Simulation summary

Calculations on a neutral tin monovacancy (V_Sn) (site 3 of 3) in LaTa₆Sn₆ (#191) (26-atom simulation cell, with respect to the elemental phases) with DFT-r2SCAN yield an energy of formation of 3.55 eV. Calculations on a neutral Se vacancy in Cd2ZnS2Se (P3m1) (24-atom cell, from the pure elements) with SevenNet-l3i5 (machine-learned potential) yield an energy of formation of 2.30 eV. With DFT-PBEsol, we obtain for a neutral Te-on-S antisite (next to 1 Sn and 2 Te) in a sheet of SnTeS4 (36-atom cell, from the pure elements) an energy of formation of 0.37 eV. With PET-MAD-S 1.6 (machine-learned potential), we obtain for a neutral sulfur monovacancy (V_S) (site 5 of 5) in TaW₃S₅Se₃ (#6) (24-atom simulation cell, with respect to the elemental phases) (remark: doubtful: it includes the strain energy of another functional's geometry) an energy of formation of 3.48 eV. Calculations on the neutral boron interstitial (Bᵢ) in RhZn₁₅ (#149) (48-site supercell, μ_Rh at the Rh-rich limit) with DFT-HSE06 (remark: doubtful: it includes the strain energy of another functional's geometry) yield an energy of formation of 2.54 eV. With DFT-PBEsol, we obtain for a neutral C vacancy (site 1 of 5) in Ti3VWC5 (R3m) (40-atom cell, from the pure elements) an energy of formation of 0.10 eV. Calculations on a neutral oxygen monovacancy (V_O) (next to 2 Cr and 1 Te) in MnCr₂TeO₈ (#65) (24-atom simulation cell, with respect to the elemental phases) with DFT-PBEsol (remark: not the ground state) yield an energy of formation of 3.14 eV. Calculations on a neutral Ir vacancy in Ca2Ir3O8 (R-3m) (26-atom cell, from the pure elements) with DFT-PBEsol yield an energy of formation of 2.48 eV.